DFT results

Task: estimate the r2SCAN+rVV10 result for hafnium trisulfide (010) [Cmcm, no. 63] (terminated by 2 S over Hf).
Answer: surface relaxation Δz of the outer S atoms (relative to the slab center, outward positive) 0.01 angstrom

Task: estimate the r2SCAN+rVV10 result for the (0001) surface of K6Na3AlSb4 [P63/mmc] (ending in half a plane of Sb over 3 K).
Answer: surface relaxation Δz of the outer Sb atoms (relative to the slab center, outward positive) -0.39 angstrom

Task: estimate the DD-RSH-CAM result for a manganese interstitial (Mn<sub>i</sub>) in cubic diamond (carbon).
Answer: PL FWHM (300 K, electron capture, initial charge +1) 0.35 eV

Q: What does HSE06 give for zirconium incorporated on the yttrium sublattice (ZrY) in orthorhombic perovskite yttrium scandate?
A: The (2-/3-) charge transition level above the VBM is 6.01 eV and the (2-/3-) charge transition level below the CBM is 0.32 eV.

Task: estimate the r2SCAN+U result for Cu<sub>3</sub>Cr<sub>4</sub>P<sub>6</sub>O<sub>24</sub> (001) [P-1, no. 2] (terminated by a half-occupied layer of O over Cr, from the bulk band edges).
Answer: conduction band minimum below the vacuum level 5.47 eV

Task: estimate the r2SCAN+U+rVV10 result for FeSr<sub>2</sub>O<sub>3</sub>Br (001) [P4/nmm, no. 129] (terminated by Br over Sr).
Answer: site-projected magnetic moment of the outermost Fe atoms 3.76 Bohr magnetons

Q: What does HSE06 give for the magnesium vacancy (VMg) in magnesium germanium arsenide [I-42d, no. 122]?
A: The (2+/+) charge transition level above the VBM is 0.26 eV, the (2+/+) charge transition level below the CBM is 1.27 eV, the (-/2-) charge transition level above the VBM is 0.57 eV and the (-/2-) charge transition level below the CBM is 0.96 eV.

Task: estimate the r2SCAN+U+rVV10 result for Mn(H<sub>2</sub>PO<sub>4</sub>)<sub>2</sub>·2H<sub>2</sub>O (011) [P2<sub>1</sub>/c, no. 14] (terminated by a half-occupied layer of H<sub>4</sub>O<sub>2</sub> over O, PO, H, HO, O, a half-occupied layer of H<sub>4</sub>O<sub>2</sub> and H).
Answer: surface formation energy 0.54 J/m2